Computed values

[ωB97M-V without VV10//ωB97X-D3(BJ)] gaseous Zr(NMe2)3(O2CH), name: tris(dimethylamido)(formato)zirconium (remark: not checked against measurements): mean static electronic polarizability = 24.6 Å³
[ωB97X-D3(BJ)] intermediate of the gas-phase protolysis Sc(Me-amd)Cp2 + HCl → ScCp2Cl + HMe-amd, singlet, whose only reacting bonds are the old Sc-N and the new H-N; HMe-amd: N,N'-dimethylacetamidine, Me-amd: N,N'-dimethylacetamidinate: Sc-N distance (bond that the reaction breaks) = 2.25 Å, Sc-N Mayer bond order (bond that the reaction breaks) = 0.91, H-Cl distance (bond that the reaction breaks) = 1.84 Å, H-Cl Mayer bond order (bond that the reaction breaks) = 0.41, Sc-Cl distance (bond that the reaction forms) = 4.43 Å, Sc-Cl Mayer bond order (bond that the reaction forms) = 0.05
[PBEsol on r²SCAN geometries] W_i in amorphous Cu₅₀Zr₅₀, largest-void insertion with ionic relaxation, mean of the per-site values (remark: not checked against measurements; a learned potential made the glass): solution energy (against bulk W) = 1.19 eV
[optB88-vdW//rev-vdW-DF2] reaction Mo((CH3)3CN)2Cl2* → Mo(CH3C(CH2)(CH3)N)((CH3)3CN)Cl2* + H* on Mo(110) precovered with 9.1 CO per nm², simulation cell of 1.75 nm² in the surface plane (remark: the same calculation in rev-vdW-DF2 missed its lab check on clean surfaces' barriers; the surface itself rearranges; the layer rearranges into a higher form than its reference, and a lower one may exist; it may split as it lands; a ligand has nearly left the adsorbed molecule): activation barrier from the adsorbed reactant = 0.99 eV
[HSE06 on r²SCAN geometries] non-crystalline In–Ga–Zn oxide with [In]:[Ga]:[Zn] = 1:4:1, O atom (bonded to 3 Ga; 3.91 Å from the defect) at interstitial H (charge +1; as a hydroxyl; nearest metals Zn at 2.4 Å, Ga at 2.5 Å, Ga at 2.5 Å, In at 2.7 Å and In at 2.8 Å) (remark: such values missed their lab check; a learned potential made the glass; the sign means little, as η is near 1): quadrupole coupling C_Q of ¹⁷O = 3.13 MHz
[LC-ωPBE-D3(BJ)/SMD//B3LYP-D4 with no outer waters] uptake of one C₂H₂O₄ molecule by [Ru(OH)₄(H₂O)₂](aq) to produce [RuO(C₂O₄)(H₂O)₃](aq) with loss of 2 H₂O, ligand, in any protonation state: oxalate (remark: not checked against measurements, and ωB97M-V/SMD's mean absolute error on binding constants is 9.3 log units): log10 of the equilibrium constant at 25 °C = 15.2
[LAK on r²SCAN geometries] non-crystalline In–Ga–Zn oxide with [In]:[Ga]:[Zn] = 2:3:1, O atom (bonded to 2 In and 1 Ga; 2.51 Å from the defect) at interstitial H (charge -1; as H on metal; nearest metals In at 1.9 Å, In at 1.9 Å, In at 2.8 Å, Ga at 3.0 Å and Ga at 3.1 Å) (remark: such values missed their lab check; a learned potential made the glass; usually not the lowest form at this charge; includes a lasting rearrangement of the glass): quadrupole coupling C_Q of ¹⁷O = 6.11 MHz
[r²SCAN+rVV10] hydroxylated α-Al2O3(0001), with 15.3 bridging OH per nm², Cl atom (in Cl2Ti; bonded to Ti; accepting an H bond from O; one of 2 alike) of the adsorbed product of the step O-H* + O-TiCl3* → (O)2TiCl2* + HCl (earlier: TiCl4 binds at O-H and loses Cl as HCl), coverage 0.73 per nm² (remark: the product may have lower forms): bond length Cl-Ti = 2.39 Å, hydrogen-bond length from H to its acceptor (accepted from O) = 2.47 Å, height above the adsorbate-free surface's top heavy atom = 2.7 Å
[PBE0-D3(BJ)//ωB97X-D3(BJ)] reactant complex of the gas-phase abstraction Ta((CH3)3CN)(N(CH3)2)3 + OH → Ta(CH3C(CH2)(CH3)N)(N(CH3)2)3 + H2O, total electron spin 1/2 (remark: not checked against measurements): enthalpy at 298 K relative to the separated reactants = -211.8 kJ/mol
[r2SCAN] amorphous In-Ga mixed oxide with a molar In-to-Ga ratio of 3:1, O atom (bonded to 2 In and 1 Ga; 3.72 Å from the defect) at interstitial H (charge +1; as a hydroxyl; nearest metals Ga at 2.5 Å, In at 2.5 Å, In at 2.6 Å, In at 2.6 Å and In at 3.1 Å) (remark: such values missed their lab check; a learned potential made the glass): quadrupole coupling C_Q of ¹⁷O = 4.29 MHz, field-gradient asymmetry η = 0.18
[HSE06] o-HfO₂ in Pca2₁, hafnium-site lanthanum, charge +1, spin 1, about C1 symmetry, nucleus: O with 3 Hf at 2.13 to 2.24 Å and 1 O at 2.29 Å, with the most spin (remark: a lower, rearranged state exists; the defect's images may have set the spin's place; the electron may be partly the host's own): isotropic ¹⁷O hyperfine coupling a = -28.3 MHz, axial ¹⁷O hyperfine coupling b (A∥ = a + 2b) = -46.0 MHz, quadrupole coupling eQVzz/h of ¹⁷O = -8.97 MHz, field-gradient asymmetry η = 0.07, net spin on the atom (in its Voronoi cell) = 0.579 electrons, net s spin on the atom (in its PAW sphere) = 0.011 electrons
[r2SCAN] tantalum nitride TaN in P6̄m2, migration of the lithium interstitial (remark: not checked against measurements): migration barrier (in all three dimensions) = 5.60 eV, solution energy at the highest saddle (against bulk Li) = 8.78 eV
[harmonic transition-state theory on r²SCAN+rVV10//rev-vdW-DF2] reaction H2* + Cl* → HCl* + H* on Si-terminated tetragonal MoSi2(112) precovered with 8.1 Cl per nm², simulation cell of 1.24 nm² in the surface plane (remark: the same calculation in rev-vdW-DF2 missed its lab check on clean surfaces' barriers; the surface itself rearranges; the layer rearranges into a lower form than its reference; the layer has a lower arrangement that the search missed; may include a further rebuilding of the surface): log10 of the forward rate constant in s⁻¹ (200 °C, per site at unit coverages) = -2.8, log10 of the forward rate constant in s⁻¹ (300 °C, per site at unit coverages) = -0.6, log10 of the forward rate constant in s⁻¹ (400 °C, per site at unit coverages) = 0.9, log10 of the backward rate constant in s⁻¹ (300 °C, per site at unit coverages) = -0.4
[rev-vdW-DF2] CH₃CHOH adsorbed on Ru(0001) precovered with 1.9 chd per nm², 1.59 nm² cell, chd: 1,3-cyclohexadiene: shortest bond from adsorbate C to surface Ru = 2.14 Å, shortest bond from adsorbate O to surface Ru = 2.24 Å, longest C-H bond length within the adsorbate = 1.11 Å, C-C bond length within the adsorbate = 1.52 Å, C-O bond length within the adsorbate = 1.49 Å, O-H bond length within the adsorbate = 0.99 Å
[rev-vdW-DF2//r²SCAN+rVV10] β-ZrF4(-111), ligand transfer F* + Zn(C2H5)2 → C2H5* + ZnF(C2H5), which hands C2H5 to a top Zr atom (originally bonded to 6 F), 1.80 nm² cell (remark: not checked against measurements; the product has a lower form): reaction energy (from the separated reactants to the separated products) = 1.79 eV, desorption energy of the gaseous product = 1.76 eV
[HSE06 on r²SCAN geometries] amorphous In-Ga mixed oxide with a molar In-to-Ga ratio of 1:5, O atom (of a hydroxyl; neighbours Ga at 2.10 Å (which has 6 O), In at 2.13 Å (6 O), In at 2.33 Å (5 O); H at 0.980 Å; 0.98 Å from the defect) at interstitial H (charge +1; as a hydroxyl; nearest metals Ga at 2.3 Å, In at 2.4 Å, Ga at 2.5 Å, In at 2.7 Å and Ga at 2.8 Å) (remark: such values missed their lab check; a learned potential made the glass): quadrupole coupling C_Q of ¹⁷O = 5.25 MHz, field-gradient asymmetry η = 0.68
[r2SCAN] added boron atom in amorphous TaN, averaged over supercells, no ZPE correction (remark: not checked against measurements; for H in metallic glasses such barriers are mostly above the measured ones; a learned potential made the glass): activation energy of permeation (per atom, from α-rhombohedral B) = 2.69 eV
[HSE06] 3C-SiC, silicon-site beryllium, 3C polytype, charge 0, spin 1, about C2v symmetry, nucleus: Be with 2 C at 1.78 to 1.79 Å, part of the defect, 2.11 Å from the atom with the most spin: net p spin on the atom (in its PAW sphere) = 0.070 electrons
[r²SCAN+rVV10] rearranged bare (0001)-oriented beta-Si₃N₄ surface after adsorbing 2.7 × 10¹⁴ H atoms/cm², removal of one surface atom as NH3(g), lateral cell area of 1.50 nm² (remark: not checked against measurements; an upper bound): removal energy (at the easiest site found, with any ligands taken from the surface) = 6.82 eV
[RPBE//rev-vdW-DF2] (CH₃)₃CNH₂ on the (111) face of iridium precovered by N,N′-dimethylacetamidinate at 2.5 per nm², 1.61 nm² cell, Me-amd: N,N'-dimethylacetamidinate (remark: the same calculation in rev-vdW-DF2 missed its lab check on clean surfaces; the clean surface's cell may differ in width): change in adsorption energy from the clean surface (positive if weaker) = 1.31 eV
[PBEsol on r²SCAN geometries] P_i in amorphous Ni₅₀Zr₅₀, largest-void insertion with ionic relaxation, mean of the per-site values (remark: not checked against measurements; a learned potential made the glass): solution energy (against bulk P) = -2.40 eV, solution energy at the easiest hop's saddle (against bulk P) = -1.50 eV
[ωB97M(2) with measured sublimation enthalpies] reaction NiCp2(g) → Ni(s) + 5/3 C6H6(g) (remark: the same calculation in ωB97M-V missed its lab check): reaction enthalpy at 298 K = -1.20 eV
[LDA] 6-layer MoS₂ with stacking sequence AbA-BcB-AbA-BcB-CaC-AbA, stacking written from the bottom layer up, anion sites capitalized (remark: not checked against measurements): spacing between the facing atomic planes of layers 1 and 2 (from the bottom) = 2.888 Å, spacing between the facing atomic planes of layers 2 and 3 (from the bottom) = 2.899 Å, spacing between the facing atomic planes of layers 3 and 4 (from the bottom) = 2.901 Å, spacing between the facing atomic planes of layers 4 and 5 (from the bottom) = 2.897 Å, spacing between the facing atomic planes of layers 5 and 6 (from the bottom) = 2.888 Å
[HISS] wurtzite GaN in P63mc, Al on Ga's site next to a vacancy of Ga, net spin 2 μB at charge -1 and 1 μB at charge -2 (remark: this method missed its lab check): transition level above valence band (-1/-2) = 2.23 eV, transition level below conduction band (-1/-2) = 1.83 eV